PET-MAD-S 1.6 (machine-learned potential) run on CaZrPd4Bi2 (R-3m, rhombohedral) finished: elastic constant C11 = 121.3 GPa, elastic constant C12 = 76.68 GPa, elastic constant C13 = 33.01 GPa, elastic constant C33 = 61.26 GPa, elastic constant C44 = -0.19 GPa
PET-OMat-S (machine-learned potential) run on BiMoN3 (P4mm, tetragonal) finished: elastic constant C11 = 160.0 GPa, elastic constant C12 = 86.86 GPa, elastic constant C13 = 41.19 GPa, elastic constant C33 = 60.04 GPa, elastic constant C44 = -65.07 GPa
CHGNet 0.3.0 (machine-learned potential) run on AuSn2 (Fm-3m, cubic), at the lattice parameters of IrSn2 finished: elastic constant C11 = 151.5 GPa, elastic constant C12 = 141.4 GPa, elastic constant C44 = -9.74 GPa
PET-OMAD-S (machine-learned potential) run on WSe3 (P4/nmm, tetragonal) (remark: doubtful: it relaxed to a cell whose proportions differ from the given one's by over 8%) finished: elastic constant C11 = 68.70 GPa, elastic constant C12 = 56.42 GPa, elastic constant C13 = 11.53 GPa, elastic constant C33 = 12.80 GPa, elastic constant C44 = -2.10 GPa
MACE-MPA-0 (machine-learned potential) run on AuAg2Cd (Fm-3m) finished: elastic constant C11 = 81.23 GPa, elastic constant C12 = 89.96 GPa, elastic constant C44 = 50.61 GPa
PET-OMAD-S (machine-learned potential) run on CuF (Fm-3m, cubic) (remark: doubtful: the cell is unstable against strain in DFT) finished: elastic constant C11 = 74.47 GPa, elastic constant C12 = 112.6 GPa, elastic constant C44 = -24.60 GPa
MACE-MPA-0 (machine-learned potential) run on PbZnTe2 (R3m, rhombohedral) finished: elastic constant C11 = 43.61 GPa, elastic constant C12 = 21.53 GPa, elastic constant C13 = 18.13 GPa, elastic constant C33 = 45.34 GPa, elastic constant C44 = -3.99 GPa
PBEsol run on AlNbO4 (P-4m2, tetragonal) (remark: doubtful: the cell is unstable against strain in DFT) finished: elastic constant C11 = 383.3 GPa, elastic constant C12 = 272.4 GPa, elastic constant C13 = 75.09 GPa, elastic constant C33 = 288.2 GPa, elastic constant C44 = -710.6 GPa
EAM (force field) run on Mg2PtPb (P63/mmc, hexagonal) finished: elastic constant C11 = 64.21 GPa, elastic constant C12 = 70.57 GPa, elastic constant C13 = 27.87 GPa, elastic constant C33 = 70.65 GPa, elastic constant C44 = 9.51 GPa
PET-OMat-S (machine-learned potential) run on AuGaTe2 (P-3m1, trigonal) finished: elastic constant C11 = 54.48 GPa, elastic constant C12 = 43.50 GPa, elastic constant C13 = 38.08 GPa, elastic constant C33 = 95.32 GPa, elastic constant C44 = 1.89 GPa
MACE-MPA-0 (machine-learned potential) run on Ba2NdIn (Fm-3m, cubic) finished: elastic constant C11 = 18.14 GPa, elastic constant C12 = 23.42 GPa, elastic constant C44 = 18.58 GPa
PBEsol run on PbSe (F-43m, cubic) (remark: doubtful: the cell is unstable against strain in DFT) finished: elastic constant C11 = 35.85 GPa, elastic constant C12 = 33.50 GPa, elastic constant C44 = -7.36 GPa
PBEsol run on In2O3 (R-3m) finished: elastic constant C11 = 159.7 GPa, elastic constant C12 = 134.2 GPa, elastic constant C13 = -0.76 GPa, elastic constant C33 = 3.07 GPa, elastic constant C44 = -3.06 GPa
MACE-MPA-0 (machine-learned potential) run on LaBiAl2O6 (P-3m1, trigonal) finished: elastic constant C11 = 112.6 GPa, elastic constant C12 = 171.7 GPa, elastic constant C13 = 140.2 GPa, elastic constant C33 = 279.6 GPa, elastic constant C44 = 106.1 GPa
optB88-vdW run on B2 TiRh (Pm-3m, cubic) (remark: doubtful: the cell is unstable against strain in DFT) finished: elastic constant C11 = 147.1 GPa, elastic constant C12 = 216.2 GPa, elastic constant C44 = 55.51 GPa
SevenNet-0 (machine-learned potential) run on Pt2BeAg (Fm-3m, cubic) finished: elastic constant C11 = 178.6 GPa, elastic constant C12 = 212.5 GPa, elastic constant C44 = -57.22 GPa
SevenNet-l3i5 (machine-learned potential) run on Pd2BC2 (I4/mmm, tetragonal) finished: elastic constant C11 = 299.1 GPa, elastic constant C12 = 180.9 GPa, elastic constant C13 = 161.9 GPa, elastic constant C33 = 253.2 GPa, elastic constant C44 = -24.18 GPa
SevenNet-0 (machine-learned potential) run on KNbSe3 (R3m, rhombohedral) (remark: doubtful: the cell is unstable against strain in DFT) finished: elastic constant C11 = 56.38 GPa, elastic constant C12 = 41.59 GPa, elastic constant C13 = 30.07 GPa, elastic constant C33 = 55.80 GPa, elastic constant C44 = -8.63 GPa
PBE run on face-centered cubic Ta (remark: doubtful: the cell is unstable against strain in DFT) finished: elastic constant C11 = 108.5 GPa, elastic constant C12 = 231.2 GPa, elastic constant C44 = 59.13 GPa
PBE run on HfSiC2 (R3m) finished: elastic constant C11 = 284.2 GPa, elastic constant C12 = 89.75 GPa, elastic constant C13 = 94.15 GPa, elastic constant C33 = 361.1 GPa, elastic constant C44 = -2.27 GPa
PBE run on AgLi6BiO6 (R-3m) (remark: doubtful: the cell is unstable against strain in DFT) finished: elastic constant C11 = 116.1 GPa, elastic constant C12 = 75.66 GPa, elastic constant C13 = 56.02 GPa, elastic constant C33 = 160.2 GPa, elastic constant C44 = 26.19 GPa
PET-OMat-S+D3(BJ) (machine-learned potential) run on TiO2 (P42/nmc) (remark: doubtful: the cell is unstable against strain in DFT) finished: elastic constant C11 = 282.8 GPa, elastic constant C12 = 309.4 GPa, elastic constant C13 = 68.10 GPa, elastic constant C33 = 175.6 GPa, elastic constant C44 = -132.6 GPa
RPBE run on Na2O (Pn-3m) finished: elastic constant C11 = 22.80 GPa, elastic constant C12 = 27.66 GPa, elastic constant C44 = 14.25 GPa
MACE-MPA-0 (machine-learned potential) run on PdPtMn2 (F-43m, cubic) (remark: not the ground state) finished: elastic constant C11 = 115.6 GPa, elastic constant C12 = 157.6 GPa, elastic constant C44 = 71.34 GPa
SevenNet-0 (machine-learned potential) run on PdIn2 (R3m, rhombohedral) finished: elastic constant C11 = 72.67 GPa, elastic constant C12 = 77.26 GPa, elastic constant C13 = 78.39 GPa, elastic constant C33 = 123.8 GPa, elastic constant C44 = 5.17 GPa
PET-OMat-S+D3(BJ) (machine-learned potential) run on K5PH2 (P4/mmm, tetragonal) finished: elastic constant C11 = 29.01 GPa, elastic constant C12 = 4.16 GPa, elastic constant C13 = 0.62 GPa, elastic constant C33 = 8.91 GPa, elastic constant C44 = -4.50 GPa
SevenNet-l3i5 (machine-learned potential) run on AuCu2Sn (P-6m2, hexagonal) finished: elastic constant C11 = 86.21 GPa, elastic constant C12 = 105.2 GPa, elastic constant C13 = 69.11 GPa, elastic constant C33 = 138.9 GPa, elastic constant C44 = 20.86 GPa
PET-MAD-S 1.6 (machine-learned potential) run on CaPb2PSb (P3m1), on the lattice of CaCd2PSb finished: elastic constant C11 = 79.30 GPa, elastic constant C12 = 65.66 GPa, elastic constant C13 = 96.84 GPa, elastic constant C33 = 65.55 GPa, elastic constant C44 = 19.76 GPa
LDA run on Mo (Fm-3m, cubic) (remark: doubtful: the cell is unstable against strain in DFT) finished: elastic constant C11 = 135.8 GPa, elastic constant C12 = 332.0 GPa, elastic constant C44 = -2.29 GPa
PET-OMAD-S (machine-learned potential) run on Ga5N4Sb (I-4m2) finished: elastic constant C11 = 206.0 GPa, elastic constant C12 = 41.06 GPa, elastic constant C13 = 77.51 GPa, elastic constant C33 = 179.9 GPa, elastic constant C44 = -2.97 GPa
LDA run on BAlAsBi (P3m1, trigonal) (remark: doubtful: the cell is unstable against strain in DFT) finished: elastic constant C11 = 153.0 GPa, elastic constant C12 = 60.40 GPa, elastic constant C13 = 34.10 GPa, elastic constant C33 = 121.0 GPa, elastic constant C44 = -26.31 GPa
PET-OMat-S (machine-learned potential) run on PbZnS2 (R3m) finished: elastic constant C11 = 63.90 GPa, elastic constant C12 = 29.57 GPa, elastic constant C13 = 19.10 GPa, elastic constant C33 = 47.05 GPa, elastic constant C44 = -11.70 GPa